{"compound": "tetragonal MnPd3Ga2(110)", "space_group": "P4/mmm", "system": "8.9-Å-thick slab", "method": "PBEsol", "surface energy [J/m2]": 1.13}
{"compound": "tetragonal KTlCl4(001)", "space_group": "I41/a", "system": "7.5-Å-thick slab", "method": "PBEsol+D3(BJ)", "electron affinity [eV]": 4.79}
{"compound": "γ′-Ni3Al", "system": "Nb_{Al} center, 1 out of 8", "method": "r2SCAN+rVV10", "substitution energy [eV]": 0.32}
{"compound": "PtCuAl2", "space_group": "Fm-3m", "system": "neutral Pt-on-Cu antisite, 32-atom cell", "method": "r2SCAN", "mean outward shift of the defect site's first shell of neighbours [Å]": 0.015, "largest shift of a host atom [Å]": 0.046}
{"compound": "tetragonal Ti5Se4(101)", "space_group": "I4/m", "system": "12.9-Å-thick slab", "method": "PBEsol", "surface energy [J/m2]": 1.58}
{"compound": "cubic ZrTiMoCu", "space_group": "F-43m", "system": "Cr_{Ti} center, 1 out of 8", "method": "HSE06", "density of states within about 0.4 eV of the Fermi level [states/eV per atom]": 0.590, "spin polarisation near the Fermi level [%]": 8.38, "largest spin moment on one atom [μB]": 3.521}
{"compound": "monoclinic TiNi2Te3", "space_group": "P21/m", "system": "V_{Te}⁰ center (next to 3 Ni and 1 Ti), supercell size: 24 atoms, reference: pure elements", "method": "rVV10", "defect formation energy [eV]": 2.50}
{"compound": "M-type LuTaO4", "space_group": "C2/c", "system": "Co_{Ta} center, 1 out of 4", "method": "r2SCAN+rVV10", "net spin moment of the cell [μB]": 2, "largest spin moment on one atom [μB]": 1.182}